Simulation summary

| Crystal | Space group | System | Method | Computed direct band gap [eV] |
|---|---|---|---|---|
| Mg2Zn2SeTe3 | P-4m2, No. 115 | [100], [001] shear strain component = +2.25% | OFR2 | 1.892 |